Formula	Space group	Method	Remark	Result
La2ZnSb4	P-4m2	r2SCAN+rVV10	-	absorption of a small sphere in water (400 to 700 nm) 12 μm²/μm³; absorption of a small sphere in water (700 to 1350 nm) 8.4 μm²/μm³
SrLaIn	P63/mmc	r²SCAN	-	mean Bader basin volume (Sr) 23.1 Å³; mean Bader basin volume (La) 30.4 Å³; mean Bader basin volume (In) 50.6 Å³
La₄As₂S₉	Pbcn	r2SCAN+rVV10 shifted to the HSE06 gap	-	onset of direct absorption at 1 per μm 3.10 eV; calculated onset above band gap 0.22 eV; onset of direct absorption at 10 per μm 3.41 eV; direct absorption at 589 nm 0.00 per μm; efficiency of an ideal solar cell 0.5 μm thick by direct absorption 3.5 %
AlP₃	R3̄m	r²SCAN	-	permittivity at 633 nm (ε1) 23; permittivity at 633 nm (ε2) 16
InHg₂CsCl₈	P1̄	r2SCAN+rVV10	-	electrons per atom (filled shells, Cs 5p) 6.0; band centre from the valence band top (filled shells, Cs 5p) -6.01 eV; electrons per atom (filled shells, Hg 5d) 9.9; band centre from the valence band top (filled shells, Hg 5d) -5.42 eV; electrons per atom (filled shells, In 5s) 0.8; band centre from the valence band top (filled shells, In 5s) -6.19 eV
BaBeTiO4	Cm	r²SCAN	-	mean electron effective mass 2.00 electron masses
TiPb₄O₆	Cc	r2SCAN with spin–orbit coupling	-	valence spin splitting 16 meV; conduction spin splitting 170 meV; conduction spin splitting coefficient α 0.76 eV Å
MoNb₄Ta₃	P4/mmm	r²SCAN	metallic, and in good metals electrons carry most of the heat	bulk over shear modulus 4.06; longitudinal sound speed 4.67 km/s; transverse sound speed 2.01 km/s; mean sound speed 2.27 km/s; Debye temperature 260 K; minimum lattice thermal conductivity 0.71 W/(m K)
LaInAs	P4/nmm	r2SCAN+rVV10	-	mean Bader charge (La) 1.61 e; mean Bader charge (In) -0.08 e; mean Bader charge (As) -1.53 e
NaBr7	P-1	r2SCAN+rVV10	-	mean electron effective mass 0.89 electron masses
CsGeTaS₅	P1̄	r2SCAN+rVV10	-	bulk modulus 23 GPa
KBrF6	R-3m	r²SCAN	-	bulk modulus 21 GPa
Pd₂CaSr₂	Immm	r²SCAN	-	quadrupole coupling size (Ca) 4.79 MHz; highest NQR line (Ca) 1.01 MHz; field gradient Vzz (Pd) 6.96 ×10²¹ V/m²; field gradient's asymmetry (Pd) 0.77; quadrupole coupling size (Pd) 111 MHz; highest NQR line (Pd) 30.5 MHz
BaCo2Sn2O7	C2/m	r2SCAN+U	-	electron density of states mass 0.30 m_e; effective density of conduction states at 300 K 4.1e+18 per cm³; distance to the next conduction band of its spin 1.64 eV; hole mass 7.5 m_e; hole density of states mass 6.5 m_e; effective density of valence states at 300 K 4.2e+20 per cm³
YSc2Zn6	P6/mmm	r²SCAN	-	states at the Fermi level per eV per atom of its element (Y 4d) 0.98; states at the Fermi level per eV per atom of its element (Sc 3d) 1.25; states at the Fermi level per eV per atom of its element (Zn 3d) 0.014
W₂CeBaN₆	Amm2	r²SCAN	-	electron density of states mass 0.56 m_e; effective density of conduction states at 300 K 1.1e+19 per cm³; distance to the next conduction band 0.62 eV; hole mass 1.6 m_e; hole density of states mass 1.6 m_e; effective density of valence states at 300 K 5.3e+19 per cm³
C₇NBrF₄	Pna2₁	r2SCAN+rVV10	-	field gradient Vzz (N) -8.10 ×10²¹ V/m²; field gradient's asymmetry (N) 0.21; quadrupole coupling size (N) 4.00 MHz; highest NQR line (N) 3.22 MHz; field gradient Vzz (Br) 85.4 ×10²¹ V/m²; field gradient's asymmetry (Br) 0.15
MnCuSbS₄	Imma	r²SCAN	-	resistivity times mean free path along worst axis 40.0 ×10⁻¹⁶ Ω m²; spin polarisation of current -15 %
Zr8Co2Ru	C2/m	r²SCAN	-	field gradient Vzz (Co) 5.09 ×10²¹ V/m²; field gradient's asymmetry (Co) 0.45; quadrupole coupling size (Co) 51.7 MHz; highest NQR line (Co) 10.8 MHz; field gradient Vzz (Ru) -3.14 ×10²¹ V/m²; field gradient's asymmetry (Ru) 0.38
La6IrIn3	Pnnm	r²SCAN	-	resistivity times mean free path along worst axis 40.9 ×10⁻¹⁶ Ω m²
Sc5Si3	I4/mcm	r²SCAN	-	states at the Fermi level per eV per atom of its element (Sc 3d) 1.21; states at the Fermi level per eV per atom of its element (Si 3p) 0.12
InIrLa	P6̄2m	r²SCAN	-	shear modulus 32.4 GPa; Young's modulus 87.8 GPa; Poisson ratio 0.36; density 10.6 g/cm³; hydrostatic bulk modulus 102 GPa; universal anisotropy index 0.25
Cu₂CaO₄	Pbcm	r²SCAN	-	shear modulus 49.5 GPa; Young's modulus 123 GPa; Poisson ratio 0.25; density 4.81 g/cm³; hydrostatic bulk modulus 74.3 GPa; universal anisotropy index 1.3
InCs₅Br₆	C2/m	r2SCAN+rVV10	-	electron density of states mass 1.6 m_e; effective density of conduction states at 300 K 5.1e+19 per cm³; distance to the next conduction band 0.25 eV; hole mass 7.4 m_e; hole density of states mass 9.9 m_e; effective density of valence states at 300 K 7.9e+20 per cm³
Sc₂PbTe₄	Cmcm	r2SCAN+rVV10	-	volume 30 Å³ per atom
Ti₅Ge₂Sb	I4/mcm	r²SCAN	-	quadrupole coupling size (Sb) 83.6 MHz; highest NQR line (Sb) 25.1 MHz
Sn₃AuSb₂	Immm	r2SCAN+rVV10	-	nearest neighbours (Au–Sn) 2.74 Å; nearest neighbours (Sn–Sb) 3.07 Å
PbPF₆Br	P1	r²SCAN	-	formation energy -2.5 eV per atom
InBi₃Te₆	R3m	r2SCAN+rVV10	-	elastic constant (C11) 58.4 GPa; elastic constant (C12) 31.9 GPa; elastic constant (C13) 18.7 GPa; elastic constant (C33) 32.3 GPa; elastic constant (C44) 7.2 GPa; elastic constant (C14) -2.6 GPa
NiMnSrP₂	I4̄m2	r²SCAN	-	electrons per atom (filled shells, Mn 3d) 5.7; band centre from the Fermi level (filled shells, Mn 3d) -3.13 eV; electrons per atom (filled shells, Ni 3d) 8.9; band centre from the Fermi level (filled shells, Ni 3d) -2.19 eV; electrons per atom (filled shells, P 3p) 4.2; band centre from the Fermi level (filled shells, P 3p) -3.86 eV
In₂Ni₆N	P4/mmm	r²SCAN	-	plasma frequency 2.89 eV; rms Fermi velocity 2.40 ×10⁵ m/s; resistivity times mean free path 16.2 ×10⁻¹⁶ Ω m²; lowest plasma frequency 2.25 eV; highest plasma frequency 3.16 eV; resistivity times mean free path along best axis 13.5 ×10⁻¹⁶ Ω m²
Au₃Mg₅	I4/mcm	r²SCAN	-	electrons per atom (filled shells, Au 5d) 9.8; band centre from the Fermi level (filled shells, Au 5d) -5.19 eV